Simulation summary

We ran HSE06@PBE on rhombohedral BaSnTe₂ (R3̄m, No. 166) (at the lattice parameters of BaHgTe₂) and found that its theoretical band gap is 1.58 eV.
When trigonal AlB₅N₆ (P3m1, No. 156) (ε_[11̄00] = +2%, uniaxial) is calculated with GW (G0W0@PBE), the theoretical band gap is 4.93 eV.
When GeBiSbS4 (R3m) is calculated with rev-vdW-DF2, the theoretical band gap is 0.22 eV.
We ran PBEsol on In2Ga2SeTe3 (Fmm2) (at 6 GPa) and found that its theoretical band gap is 0.00 eV.
We ran PBE on sphalerite ZnSe and found that its theoretical band gap is 1.36 eV. Experimentally, ZnSe (F-43m) has a band gap of 2.67 eV (zincblende).
When Zn2SSe (P3m1) (+1.5% uniaxial strain along [11-20], other dimensions held) is calculated with PBE+D3(BJ), the theoretical band gap is 1.32 eV.
When monoclinic TiNbMoSi₆ (P2, No. 3) (+0.75% (001) biaxial strain) is calculated with r²SCAN, the theoretical band gap is 0.00 eV.
When orthorhombic BaZn₂ (Imma, No. 74) (-3% (001) biaxial strain, out-of-plane dimension fixed) is calculated with PBE, the theoretical band gap is 0.00 eV.
We ran HSE06 on cubic WSe₂ (Pa3̄, No. 205) and found that its theoretical band gap is 0.00 eV. Experimentally, WSe2 (phase not stated) has a band gap of 1.2 eV (multilayer, approximate).
We ran r²SCAN on HfTiO4 (I-4m2) (at 5 GPa) and found that its theoretical band gap is 2.65 eV. As measured, HfTiO4 (orthorhombic, Pbcn) has an optical gap of 3.42 eV (film, annealed, indirect allowed transition, XPS Hf:Ti 0.38:0.62, optical absorption).
We ran PBEsol on Ba2SrO3 (P-3m1) and found that its theoretical band gap is 2.27 eV.
We ran PBEsol+D3(BJ) on orthorhombic TeF₄ (P2₁2₁2₁, No. 19) (+4.5% shear, axes [001] and [010]) and found that its theoretical band gap is 3.77 eV.